Simulation summary

Compound & Case & Functional & Remark & Result \\
\hline
amorphous InGaZnO_x (In/Ga/Zn molar ratio 1/4/1) & O atom (bonded to 1 In and 2 Ga; 3.29 Å from the defect) at an O vacancy holding one H (charge -1; as H on metal; the missing O was bonded to 2 Ga and 1 Zn; nearest metals Ga at 1.5 Å, Ga at 1.5 Å, Zn at 2.1 Å, Zn at 3.5 Å and Zn at 3.6 Å) & LAK on r2SCAN geometries & such values missed their lab check; a learned potential made the glass; metals trap two of the electrons, and in HSE06 such forms are almost never as stable as charge +1 & ¹⁷O C_Q 5.32 MHz \\
m-HfO$_2$ & N–Ta defect pair (NO–TaHf), charge +1, spin 1/2, on the O site with 3 Hf at a mean 2.08 Å, about C1 symmetry, nucleus: Ta with 6 O at 1.94 to 2.17 Å and 1 N at 2.02 Å, part of the defect, 2.02 Å from the atom with the most spin & DD-PBE0 on HSE06 geometries & transition-metal guests' couplings missed their lab check; this charge is never the stable one; the isotropic part lacks core polarization & tantalum-181 axial hyperfine constant (A∥ − a)/2 -3.31 MHz \\